Simulation summary

CaNbB4 (space group P6/mmm, hexagonal) by DFT-PBEsol → lowest optical phonon at the zone centre (negative if imaginary) 209.9 cm⁻¹
RbBeI3 (space group C2/m, monoclinic) by DFT-PBEsol → lowest optical phonon at the zone centre (negative if imaginary) 17.96 cm⁻¹
TaIr2 (space group I41/amd) by DFT-PBEsol → lowest optical phonon at the zone centre (negative if imaginary) 53.17 cm⁻¹
BaCoSi (space group P4/nmm, tetragonal) by MACE-MPA-0 (machine-learned potential) → lowest optical phonon at the zone centre (negative if imaginary) 59.49 cm⁻¹
Pd7AlGe2 (space group I4/mmm, tetragonal) by PET-MAD-S 1.6 (machine-learned potential) → lowest optical phonon at the zone centre (negative if imaginary) 76.56 cm⁻¹
BaSrRhO3 (space group C2/m, monoclinic) by MACE-MPA-0 (machine-learned potential) → lowest optical phonon at the zone centre (negative if imaginary) 64.26 cm⁻¹
Mn2AlSi (space group P4/mmm, tetragonal) by PET-OMat-S (machine-learned potential) → lowest optical phonon at the zone centre (negative if imaginary) 188.5 cm⁻¹
WMo2Ru3 (space group P-6m2, hexagonal) by PET-OMat-S (machine-learned potential) → lowest optical phonon at the zone centre (negative if imaginary) 52.76 cm⁻¹
Ca2Ge3O8 (space group C2/m, monoclinic) by DFT-PBEsol → lowest optical phonon at the zone centre (negative if imaginary) 138.0 cm⁻¹
ScTiPd2 (space group P4/mmm, tetragonal) by DFT-PBEsol → lowest optical phonon at the zone centre (negative if imaginary) 90.62 cm⁻¹
TiTa2Si2 (space group P4/mbm) by PET-OMat-S (machine-learned potential) → lowest optical phonon at the zone centre (negative if imaginary) 96.99 cm⁻¹
In3Ga3STe5 (space group Cm, monoclinic) by PET-OMat-S+D3(BJ) (machine-learned potential) → lowest optical phonon at the zone centre (negative if imaginary) 32.05 cm⁻¹
ScPdP (space group P-62m, hexagonal) by DFT-PBEsol → lowest optical phonon at the zone centre (negative if imaginary) 93.39 cm⁻¹
MgLaNiAl (space group Cmc2_1, orthorhombic) by SevenNet-l3i5 (machine-learned potential) → lowest optical phonon at the zone centre (negative if imaginary) 63.15 cm⁻¹
TlCdInBr6 (space group P312, trigonal) by PET-OMAD-S (machine-learned potential) → lowest optical phonon at the zone centre (negative if imaginary) 21.32 cm⁻¹
TaNiGa (space group P-6m2, hexagonal) by DFT-PBEsol → lowest optical phonon at the zone centre (negative if imaginary) 103.4 cm⁻¹
ordered Hf0.5Zr0.5Pd2In (space group P-6m2, hexagonal) by PET-MAD-S 1.6 (machine-learned potential) → lowest optical phonon at the zone centre (negative if imaginary) 53.69 cm⁻¹
CaAl2Se4 (space group I422) by PET-MAD-S 1.6 (machine-learned potential) → lowest optical phonon at the zone centre (negative if imaginary) 61.33 cm⁻¹
Ag3Cu7 (space group P4/mmm, tetragonal) by EAM (force field) (remark: doubtful: it relaxed to a cell whose proportions differ from the given one's by over 8%) → lowest optical phonon at the zone centre (negative if imaginary) 46.88 cm⁻¹
MoCo5 (space group P-62m, hexagonal) by EAM (force field) → lowest optical phonon at the zone centre (negative if imaginary) 115.6 cm⁻¹
ordered Hf0.5Ti1.5Pd (space group P4mm, tetragonal) by DFT-PBEsol → lowest optical phonon at the zone centre (negative if imaginary) 90.25 cm⁻¹
TiZn6 (space group R-3m, rhombohedral) by DFT-PBEsol → lowest optical phonon at the zone centre (negative if imaginary) 75.23 cm⁻¹
YPt3As (space group I4mm) by MACE-MPA-0 (machine-learned potential) → lowest optical phonon at the zone centre (negative if imaginary) 68.36 cm⁻¹
ScCo6Ge4Si2 (space group P6/mmm, hexagonal) by PET-OMat-S (machine-learned potential) → lowest optical phonon at the zone centre (negative if imaginary) -67.33 cm⁻¹